Mg2InNbO6 [R3] was studied in MACE-MPA-0 (machine-learned potential), where its minimum optical phonon frequency ω_min at the Γ point (imaginary modes negative) equals 149.6 cm^-1. Within DFT (PBEsol), GdCuO2 [P63/mmc] (at 4.5 GPa) is found to have a minimum optical phonon frequency ω_min at the Γ point (imaginary modes negative) of 20.85 cm^-1. Within DFT (PBEsol), Mn3Pt2 [P4/mmm] (+2% uniaxial strain along [100], other dimensions held) (remark: not the ground state; doubtful) is found to have a minimum optical phonon frequency ω_min at the Γ point (imaginary modes negative) of 49.67 cm^-1. Within DFT (PBEsol), Fe3Co4Ge [P4/mmm] is found to have a minimum optical phonon frequency ω_min at the Γ point (imaginary modes negative) of 130.0 cm^-1. Within DFT (PBEsol), FeCr2S4 [C2/m] (at 12 GPa) is found to have a minimum optical phonon frequency ω_min at the Γ point (imaginary modes negative) of 190.7 cm^-1. MgZn2WN4 [I-42m] was studied in PET-MAD-S 1.6 (machine-learned potential), where its minimum optical phonon frequency ω_min at the Γ point (imaginary modes negative) equals 169.7 cm^-1. Within DFT (PBEsol), In4BiSb3 [I4mm] (at 2 GPa) is found to have a minimum optical phonon frequency ω_min at the Γ point (imaginary modes negative) of 34.22 cm^-1. full-Heusler TiNi2In was studied in GAM, where its minimum optical phonon frequency ω_min at the Γ point (imaginary modes negative) equals 153.6 cm^-1.